We ran WC on TiNb3Ru [R3m] and found that its density of states N(E) averaged over approximately E_F ± 0.4 eV is 0.932 states/eV per atom.

We ran LAK on Sc2Nb2O7 [C2/m] and found that its density of states N(E) averaged over approximately E_F ± 0.4 eV is 0.229 states/eV per atom.

When Cu2HgSnSe3Te [Cm] is calculated with r2SCAN+SOC, the density of states N(E) averaged over approximately E_F ± 0.4 eV is 0.119 states/eV per atom.

We ran HSEsol on Ni3Cu [R-3m] and found that its density of states N(E) averaged over approximately E_F ± 0.4 eV is 0.242 states/eV per atom, its DOS spin polarization near E_F is -8.95 % and its highest spin magnetic moment among all atomic sites is 1.032 μB.